Calculated properties

## solid Zr(C5H5)2(CH3Se)2 (CH3Se has SMILES C[Se-]), molecular crystal, space group P41212, 4 formula units per primitive cell, hypothetical packing copied from the Hf analogue
rev-vdW-DF2 results
density ρ: 2.054 g/cm^3
lattice constant a: 9.526 Å
lattice constant c: 14.588 Å

## wurtzite AlN with Yb on 33.3% of the cation sites, stress-free, one quasi-random Al32Yb16N48 cell
r2SCAN+rVV10 results
density ρ: 6.084 g/cm^3
effective IR-active phonon frequency for E ⊥ c: 571 cm-1
effective IR-active phonon frequency for E ∥ c: 470 cm-1

## polar orthorhombic (Pca21) ZrO2 with Gd on 6.25% of the cation sites, Si on 3.12% of the cation sites and compensating vacancies on 1.56% of the O sites, stress-free, one quasi-random Zr29Gd2SiO63 cell
r2SCAN+rVV10 results
density ρ: 6.056 g/cm^3
effective polar phonon frequency ω_eff: 282 cm-1

## FeSi2 (P4/mmm), random substitution of silicon by iron, 9% of Si sites or 6.2 defects per 100 total sites, initial magnetic moments parallel
PBEsol results
density ρ: 5.34 g/cm^3
ΔV/V_0 vs. the defect-free crystal with equal site count (uncertainty ≥ 0.5 percentage points): -0.5 %

## tetragonal HfO2 (P42/nmc) whose cation sites are 6.25% Al and 3.12% Si and whose O sites are 1.56% vacant for charge compensation, unstressed, disorder represented by a single Hf29Al2SiO63 quasirandom cell
r2SCAN+rVV10 results
remark: the tetragonal cell is distorted, and is tetragonal only on average
density ρ: 9.918 g/cm^3
effective polar phonon frequency ω_eff: 253 cm-1

## polar o-HfO2 co-doped on the cation sublattice with Gd (6.25%) and Nb (6.25%), unstressed, disorder represented by a single Hf28Gd2Nb2O64 quasirandom cell
r2SCAN+rVV10 results
density ρ: 10.124 g/cm^3
effective polar phonon frequency ω_eff: 302 cm-1

## solid Ti(C18H15As)Cl4 (C18H15As has SMILES c1ccc([As](c2ccccc2)c2ccccc2)cc1), molecular crystal, space group P21/c, Z = 4 in the primitive cell
rev-vdW-DF2 results
density ρ: 1.657 g/cm^3
unique-axis cell parameter: 11.362 Å

## amorphous solid Ru80P20, amorphized by a melt-quench cycle
PBEsol results
remark: a learned potential made the glass
density (ρ): 10.8 g/cm^3

## NiAl (Pm-3m), randomly placed interstitial H atoms, 6.1 per 100 lattice sites
PBEsol results
density ρ: 5.98 g/cm^3
ΔV/V_0 vs. the defect-free crystal with equal site count (uncertainty ≥ 0.5 percentage points): 2.1 %

## Zn0.67Mg0.33O (wurtzite, [V_O] = 6.25% of O sites, uncompensated), unstressed, disorder represented by a single Zn32Mg16O45 quasirandom cell
r2SCAN+rVV10 results
density ρ: 4.878 g/cm^3
effective IR-active phonon frequency for E ⊥ c: 424 cm-1
effective IR-active phonon frequency for E ∥ c: 395 cm-1

## polar o-Hf0.5Zr0.5O2 co-doped on the cation sublattice with La (6.25%) and Ta (6.25%), (001) film, in-plane biaxial strain 0%, a single quasi-random Hf14Zr14La2Ta2O64 configuration
r2SCAN+rVV10 results
density ρ: 8.271 g/cm^3
effective polar phonon frequency ω_eff: 292 cm-1

## solid Zr(C15H28N3)(hmds)(NMe2)2 (C15H28N3 has SMILES CN(C)C(=NC1CCCCC1)[N-]C1CCCCC1), molecular crystal, space group P-1, Z = 2 in the primitive cell
rev-vdW-DF2 results
density ρ: 1.227 g/cm^3